DFT results

With LAK, we obtain for monoclinic Al1 B1 Ga2 N4 (space group Pm, #6) a conduction-band effective mass of 0.30 m₀. With GGA-PBE, we obtain for monoclinic Al7 In1 N8 (space group Pm, #6) (keeping the GaAl7N8 lattice) (remark: without LO-TO splitting) a maximum zone-center phonon frequency (no LO-TO splitting) of 843 1/cm.